{"formula": "low-density amorphous InGaZnO4 (5.24 g/cm³)", "case": "mean spectrum of 8 random O atoms, pristine structure from quench run 7, 1 eV line broadening, absolute energy scale set by the measured peak of ZnO", "xc": "r2SCAN with half a core hole", "remark": "not checked against measurements; a learned potential made the glass", "peak cross-section of the O K-edge absorption (the only peak) [Mb]": 1.07}